With EAM (force field), we obtain for L12-ordered AgCu3 (+2% biaxial (001) strain at constant perpendicular cell length) (remark: without LO-TO splitting) a highest-frequency Γ mode without LO–TO splitting of 215 1/cm.
Calculations on a two-dimensional (2D) nanosheet of Ga4SeS3 (uniaxial ΔL/L0 = -1.6% along the in-plane direction orthogonal to a shortest lattice vector) with r2SCAN+D3(BJ) (remark: doubtful) yield a mh* (harmonic average over directions) of 3.155 m0.